We ran HSE06 + one-dimensional multiphonon theory on the Ti_Ga-V_O complex in β-gallium(III) oxide (on the Ga site with 6 O neighbours at a mean 2.00 Å and the O site with 3 Ga neighbours at a mean 1.87 Å, net spin 1 μB at charge +2 and 0 μB at charge +1, in a metastable form at charge +2) (remark: one charge is never the lowest (negative U); the pair isn't bound at some charges; the host also self-traps holes; the repulsion is overstated; such values missed their lab check badly, and real capture can be far faster) and found that its direct multiphonon hole capture cross-section at 300 K, charge state +1 is 1.8e-20 cm², its direct multiphonon hole capture cross-section at 150 K, charge state +1 is 5e-22 cm², its direct multiphonon hole capture cross-section at 450 K, charge state +1 is 1e-19 cm², its nonradiative hole capture coefficient at 300 K, direct multiphonon emission, for a centre initially in charge state +1 is 1.1e-13 cm³/s and its activation energy of the hole capture cross section near 300 K for charge state +1 is 0.12 eV.
We ran r2SCAN + one-dimensional multiphonon theory with HSE06 coupling on a Mg_Si center in 3C-silicon carbide (net spin 3 μB at charge +1 and 2 μB at charge 0) (remark: such values missed their lab check badly, and real capture can be far faster) and found that its direct multiphonon hole capture cross-section at 300 K, charge state 0 is 4.9e-15 cm².
When a C_S center in 2H-tungsten disulphide [P6_3/mmc, hexagonal] (net spin 0 μB at charge 0 and 1 μB at charge -1) is calculated with HSE06 + one-dimensional multiphonon theory (remark: from an extrapolated curve; other routes probably dominate; such values missed their lab check badly, and real capture can be far faster), the direct multiphonon electron capture cross-section at 300 K, charge state 0 is 2e-24 cm², the direct multiphonon electron capture cross-section at 450 K, charge state 0 is 5e-22 cm², the direct multiphonon electron capture coefficient at 300 K for the defect in charge state 0 is 3.3e-17 cm³/s, the direct multiphonon hole capture cross-section at 300 K, charge state -1 is 8e-18 cm², the direct multiphonon hole capture cross-section at 150 K, charge state -1 is 1.6e-18 cm² and the direct multiphonon hole capture cross-section at 450 K, charge state -1 is 3.8e-17 cm².
We ran r2SCAN + one-dimensional multiphonon theory with HSE06 coupling on Al on Si's site next to Al on Si's site in diamond cubic Si [Fd-3m] (net spin 1 μB at charge -1 and 0 μB at charge -2) (remark: the pair isn't bound at some charges; one charge would lose its carrier to a band; other routes probably dominate; such values missed their lab check badly, and real capture can be far faster) and found that its direct multiphonon electron capture cross-section at 300 K, charge state -1 is 1e-22 cm².
When the Fe_Ga-H_i complex in α-gallium(III) nitride (net spin 5 μB at charge +1 and 4 μB at charge 0, in a metastable form at charge 0) is calculated with DD-r2SCAN + one-dimensional multiphonon theory with HSE06 coupling (remark: a lower electronic state was found; other routes probably dominate; depends on where the coupling is taken; such values missed their lab check badly, and real capture can be far faster), the direct multiphonon hole capture cross-section at 300 K, charge state 0 is 1.8e-22 cm².
When an Ag_Hf center in ordered Hf0.5Zr0.5O2 [Pc, monoclinic] (net spin 1 μB at charge 0 and 0 μB at charge -1) is calculated with HISS + one-dimensional multiphonon theory with HSE06 coupling (remark: the host also self-traps holes; from an extrapolated curve; near or past the s-wave limit, so it only shows fast capture; such values missed their lab check badly, and real capture can be far faster), the direct multiphonon hole capture cross-section at 300 K, charge state -1 is 8.5e-14 cm².
We ran r2SCAN + one-dimensional multiphonon theory with HSE06 coupling on Co on La's site in hexagonal La2O3 [P-3m1] (net spin 6 μB at charge +2 and 5 μB at charge +1) (remark: the same atoms are lower as another defect; the spin is unsure; one charge would lose its carrier to a band; the host also self-traps holes; from an extrapolated curve; such values missed their lab check badly, and real capture can be far faster) and found that its direct multiphonon hole capture cross-section at 300 K, charge state +1 is 2.3e-20 cm².
We ran HSE06 + one-dimensional multiphonon theory on an Au_Zr center in baddeleyite (zirconium dioxide) (net spin 1 μB at charge +2 and 0 μB at charge +1, in a metastable form at charge +1) (remark: the host also self-traps holes; such values missed their lab check badly, and real capture can be far faster) and found that its direct multiphonon hole capture cross-section at 300 K, charge state +1 is 9.5e-20 cm², its direct multiphonon hole capture cross-section at 150 K, charge state +1 is 4e-21 cm², its direct multiphonon hole capture cross-section at 450 K, charge state +1 is 4.7e-19 cm², its nonradiative hole capture coefficient at 300 K, direct multiphonon emission, for a centre initially in charge state +1 is 6.1e-13 cm³/s and its activation energy of the hole capture cross section near 300 K for charge state +1 is 0.11 eV.
When a Re_In center in cubic indium(III) oxide (on the In site with 6 O neighbours at a mean 2.18 Å, net spin 2 μB at charge +2 and 3 μB at charge +1, in a metastable form at charge +2) is calculated with r2SCAN + one-dimensional multiphonon theory with HSE06 coupling (remark: from an extrapolated curve; other routes probably dominate; such values missed their lab check badly, and real capture can be far faster), the direct multiphonon electron capture cross-section at 300 K, charge state +2 is 2.2e-17 cm².
We ran r2SCAN + one-dimensional multiphonon theory with HSE06 coupling on vanadium (V, which isn't a vacancy) on Al's site in wurtzite AlN [P63mc] (net spin 2 μB at charge 0 and 3 μB at charge -1) (remark: other routes probably dominate; such values missed their lab check badly, and real capture can be far faster) and found that its direct multiphonon electron capture cross-section at 300 K, charge state 0 is 3.4e-18 cm².
When the Mg_Zn-N_O complex in IGZO [P2/m, monoclinic] (with its cations ordered, on the O site with 2 Ga + 2 Zn neighbours at a mean 1.99 Å, net spin 2 μB at charge +3 and 1 μB at charge +2, in a metastable form at charge +3) is calculated with HISS + one-dimensional multiphonon theory with HSE06 coupling (remark: one charge is never the lowest (negative U); the pair isn't bound at some charges; the repulsion is overstated; such values missed their lab check badly, and real capture can be far faster), the direct multiphonon hole capture cross-section at 300 K, charge state +2 is 7.1e-23 cm².
When Al on Hf's site in HfO2 [Pca21] (net spin 2 μB at charge +1 and 1 μB at charge 0) is calculated with r2SCAN + one-dimensional multiphonon theory with HSE06 coupling (remark: the same atoms are lower as another defect; one charge would lose its carrier to a band; from an extrapolated curve; such values missed their lab check badly, and real capture can be far faster), the direct multiphonon hole capture cross-section at 300 K, charge state 0 is 4.8e-19 cm².
When a N_O center in cuprite copper(I) oxide (net spin 1 μB at charge 0 and 0 μB at charge -1) is calculated with DD-r2SCAN + one-dimensional multiphonon theory with HSE06 coupling (remark: from an extrapolated curve; other routes probably dominate; such values missed their lab check badly, and real capture can be far faster), the direct multiphonon hole capture cross-section at 300 K, charge state -1 is 1.5e-21 cm².
When a Ta_Ga center in zincblende gallium(III) arsenide [F-43m, cubic] (net spin 0 μB at charge +2 and 1 μB at charge +1) is calculated with r2SCAN + one-dimensional multiphonon theory with HSE06 coupling (remark: other routes probably dominate; such values missed their lab check badly, and real capture can be far faster), the direct multiphonon hole capture cross-section at 300 K, charge state +1 is 3.1e-19 cm².
We ran HISS + one-dimensional multiphonon theory with HSE06 coupling on a Cr_Ti center in anatase (titania) (net spin 2 μB at charge 0 and 3 μB at charge -1) (remark: the carrier changes its orbital on the way; the host also self-traps holes; from an extrapolated curve; other routes probably dominate; such values missed their lab check badly, and real capture can be far faster) and found that its direct multiphonon hole capture cross-section at 300 K, charge state -1 is 9.5e-18 cm².
When a Cu_In center in ZB indium(III) phosphide (net spin 2 μB at charge 0 and 1 μB at charge -1) is calculated with HISS + one-dimensional multiphonon theory with HSE06 coupling (remark: from an extrapolated curve; near or past the s-wave limit, so it only shows fast capture; such values missed their lab check badly, and real capture can be far faster), the direct multiphonon hole capture cross-section at 300 K, charge state -1 is 5.9e-14 cm².
We ran HISS + one-dimensional multiphonon theory with HSE06 coupling on the La_Al-V_O complex in alpha-aluminum oxide [R-3c, rhombohedral] (net spin 1 μB at charge +1 and 0 μB at charge 0) (remark: other routes probably dominate; such values missed their lab check badly, and real capture can be far faster) and found that its direct multiphonon electron capture cross-section at 300 K, charge state +1 is 5.4e-22 cm².